a-SiO$_{2}$ with a surface OH coverage of 4.1 per nm², reaction O-H* + Hf(NMe2)4 → O-Hf(NMe2)3* + HNMe2 (Hf(NMe2)4 = tetrakis(dimethylamido)hafnium) at a full inhibitor layer of trimethoxy(propyl)silane (bound by Si(nPr)(OMe)3 + H* → SiC5H13O2* + CH4O; 2.8 per nm²), less one molecule per cell,, 1.45 nm² cell, gas at 10 Pa
functional: transition-state theory on optB88-vdW//r²SCAN+rVV10
remark: not checked against measurements; one patch of a glass that a learned potential made; the slab has a lower form; with estimated vibrations
log10 of the net rate per site in s⁻¹, ignoring competing reactions (150 °C): 4.1
log10 of the net rate per site in s⁻¹, ignoring competing reactions (250 °C): 4.1
log10 of the net rate per site in s⁻¹, ignoring competing reactions (350 °C): 4.0

Ru (0001), bare, reaction [C5HF6O2]* + RuO4 → [C5HF6O2]O2RuO2* at a full inhibitor layer of hexafluoroacetylacetone (enol) (bound by Hhfac → C5HO2F6* + ½ H2; 2.5 per nm²), 1.57 nm² cell, gas at 10 Pa
functional: transition-state theory on r²SCAN+rVV10
remark: not checked against measurements; the product can fall back, so it assumes a further step that takes 1 s; with estimated vibrations
log10 of the net rate per site in s⁻¹, ignoring competing reactions (150 °C): -6.6
log10 of the net rate per site in s⁻¹, ignoring competing reactions (250 °C): -7.7
log10 of the net rate per site in s⁻¹, ignoring competing reactions (350 °C): -8.6

Si(100)-(2×1) with H-Si-Si-H surface dimers (one H per dimer atom), reaction Si-H* + GeCl4 → Si-Cl* + GeHCl3, 1.18 nm² cell, gas at 10 Pa
functional: transition-state theory on r²SCAN+rVV10
remark: this method missed its lab check on sticking probabilities
log10 of the net rate per site in s⁻¹, ignoring competing reactions (150 °C): -12.5
log10 of the net rate per site in s⁻¹, ignoring competing reactions (250 °C): -10.0
log10 of the net rate per site in s⁻¹, ignoring competing reactions (350 °C): -8.3
log10 of the net rate per site in s⁻¹, ignoring competing reactions (450 °C): -7.0

a-InGaZnO$_{4}$ with a surface OH coverage of 6.9 per nm², reaction Ru(tmm)(CO)3 → Ru(tmm)(CO)2* + CO (Ru(tmm)(CO)3 = tricarbonyl(trimethylenemethane)ruthenium) at a full inhibitor layer of (dimethylamino)trimethylsilane (bound by SiMe3(NMe2) + H* → SiC3H9* + C2H7N; 3.4 per nm²), 1.16 nm² cell, gas at 10 Pa
functional: transition-state theory on rev-vdW-DF2//r²SCAN+rVV10
remark: not checked against measurements; a structure isn't fully relaxed; from a constrained structure, not a true saddle; one patch of a glass that a learned potential made; the final products' energy is unknown; the slab has a lower form; with estimated vibrations
log10 of the net rate per site in s⁻¹, ignoring competing reactions (150 °C): -43.9
log10 of the net rate per site in s⁻¹, ignoring competing reactions (250 °C): -35.6
log10 of the net rate per site in s⁻¹, ignoring competing reactions (350 °C): -30.0

a-WO$_{3}$ with 4.1 OH/nm² (W native oxide model), reaction MoF6 → MoF5* + F*, 1.46 nm² cell, gas at 10 Pa
functional: transition-state theory on HSE06-D3(BJ)//r²SCAN+rVV10
remark: r2SCAN+rVV10 missed its lab check on sticking probabilities; from a constrained structure, not a true saddle; one patch of a glass that a learned potential made; the product can fall back, so it assumes a further step that takes 1 s; with estimated vibrations
log10 of the net rate per site in s⁻¹, ignoring competing reactions (150 °C): -4.2
log10 of the net rate per site in s⁻¹, ignoring competing reactions (250 °C): -5.8
log10 of the net rate per site in s⁻¹, ignoring competing reactions (350 °C): -7.0
log10 of the net rate per site in s⁻¹, ignoring competing reactions (450 °C): -7.7

amorphous Si$_{3}$N$_{4}$ film surface with NH$_{2}$ and NH site densities of 4.3 and 4.3 nm⁻², respectively, reaction N-H* + Ru(EtCp)(NC4H4) → N-Ru(EtCp)* + pyrrole (Ru(EtCp)(NC4H4) = (ethylcyclopentadienyl)(pyrrolyl)ruthenium), 1.16 nm² cell, gas at 10 Pa
functional: transition-state theory on ωB97M-V//r²SCAN+rVV10
remark: r2SCAN+rVV10 missed its lab check on sticking probabilities; its edge-sharing tetrahedra may be unusually reactive; one patch of a glass that a learned potential made; the slab has a lower form
log10 of the net rate per site in s⁻¹, ignoring competing reactions (150 °C): -15.0
log10 of the net rate per site in s⁻¹, ignoring competing reactions (250 °C): -11.4
log10 of the net rate per site in s⁻¹, ignoring competing reactions (350 °C): -9.0
log10 of the net rate per site in s⁻¹, ignoring competing reactions (450 °C): -7.2

TiN (100), bare, reaction RuCp2 → C10H9Ru* + H* (by C-H scission, with the H going to the surface's N; RuCp2 = bis(cyclopentadienyl)ruthenium) at a full inhibitor layer of butanethiol (bound by BuSH → C4H9S* + ½ H2; 5.6 per nm²), less one molecule per cell,, 1.78 nm² cell, gas at 10 Pa
functional: transition-state theory on optB88-vdW//r²SCAN+rVV10
remark: not checked against measurements; a higher saddle may lie on the way; an unconfirmed saddle; other bonds change too; the product can fall back, so it assumes a further step that takes 1 s; the reference layer relaxed to a lower form; with estimated vibrations
log10 of the net rate per site in s⁻¹, ignoring competing reactions (150 °C): -39.8
log10 of the net rate per site in s⁻¹, ignoring competing reactions (250 °C): -34.6
log10 of the net rate per site in s⁻¹, ignoring competing reactions (350 °C): -30.9

(3 NH$_{2}$ + 1 NH$_{3}$) per 4 top Al atoms on AlN(0001), reaction Mo(C6H6)2 → Mo(C6H6)* + C6H6, 1.00 nm² cell, gas at 10 Pa
functional: transition-state theory on r²SCAN+rVV10
remark: this method missed its lab check on sticking probabilities; a lower path may exist; a structure isn't fully relaxed; an upper limit; from a constrained structure, not a true saddle; the polar slab has an unscreened field; with estimated vibrations
log10 of the net rate per site in s⁻¹, ignoring competing reactions (150 °C): -20.9
log10 of the net rate per site in s⁻¹, ignoring competing reactions (250 °C): -17.0
log10 of the net rate per site in s⁻¹, ignoring competing reactions (350 °C): -14.3
log10 of the net rate per site in s⁻¹, ignoring competing reactions (450 °C): -12.3

a-HfO$_{2}$ with a surface OH coverage of 6.7 per nm², reaction O-H* + Ru(tmm)(CO)3 → O-Ru(CO)3(tmm·H)* (Ru(tmm)(CO)3 = tricarbonyl(trimethylenemethane)ruthenium) at a full inhibitor layer of butanethiol (bound by BuSH + OH* → C4H9S* + H2O; 3.3 per nm²), 1.19 nm² cell, gas at 10 Pa
functional: transition-state theory on HSE06-D3(BJ)//r²SCAN+rVV10
remark: not checked against measurements; from a constrained structure, not a true saddle; one patch of a glass that a learned potential made; the product can fall back, so it assumes a further step that takes 1 s; the true top may be higher; with estimated vibrations
log10 of the net rate per site in s⁻¹, ignoring competing reactions (150 °C): -27.8
log10 of the net rate per site in s⁻¹, ignoring competing reactions (250 °C): -25.3
log10 of the net rate per site in s⁻¹, ignoring competing reactions (350 °C): -23.5

W (110), bare, reaction Hf(NMe2)4 → C8H23HfN4* + H* (by C-H scission; Hf(NMe2)4 = tetrakis(dimethylamido)hafnium) at a full inhibitor layer of acetylacetone (enol) (bound by Hacac → C5H7O2* + ½ H2; 2.7 per nm²), 1.48 nm² cell, gas at 10 Pa
functional: transition-state theory on r²SCAN+rVV10
remark: not checked against measurements; a product has no bond to the surface, and might desorb; an unconfirmed saddle; assumes that the H is carried off; with estimated vibrations
log10 of the net rate per site in s⁻¹, ignoring competing reactions (150 °C): -17.2
log10 of the net rate per site in s⁻¹, ignoring competing reactions (250 °C): -15.3
log10 of the net rate per site in s⁻¹, ignoring competing reactions (350 °C): -13.9

Cu (111), bare, reaction [C8H20NSi]* + Hf(NMe2)4 → NMe2* + [C8H20NSi]Hf(NMe2)3* (Hf(NMe2)4 = tetrakis(dimethylamido)hafnium) at a full inhibitor layer of butyl(dimethylamino)dimethylsilane (bound by SiMe2(nBu)(NMe2) → SiC8H20N* + ½ H2; 1.3 per nm²), 1.48 nm² cell, gas at 10 Pa
functional: transition-state theory on rev-vdW-DF2//r²SCAN+rVV10
remark: not checked against measurements; from a constrained structure, not a true saddle; the product can fall back, so it assumes a further step that takes 1 s; with estimated vibrations
log10 of the net rate per site in s⁻¹, ignoring competing reactions (150 °C): -24.3
log10 of the net rate per site in s⁻¹, ignoring competing reactions (250 °C): -23.1
log10 of the net rate per site in s⁻¹, ignoring competing reactions (350 °C): -22.3

a-Al$_{2}$O$_{3}$ with a surface OH coverage of 7.2 per nm², reaction O-H* + MoO2Cl2 → O-MoO2Cl* + HCl at a full inhibitor layer of bis(dimethylamino)dimethylsilane (bound by SiMe2(NMe2)2 + H* → SiC4H12N* + C2H7N; 1.8 per nm²), less one molecule per cell,, 1.11 nm² cell, gas at 10 Pa
functional: transition-state theory on ωB97M-V//r²SCAN+rVV10
remark: not checked against measurements; one patch of a glass that a learned potential made; the slab has a lower form; with estimated vibrations
log10 of the net rate per site in s⁻¹, ignoring competing reactions (250 °C): 4.1
log10 of the net rate per site in s⁻¹, ignoring competing reactions (400 °C): 3.7
log10 of the net rate per site in s⁻¹, ignoring competing reactions (550 °C): 3.0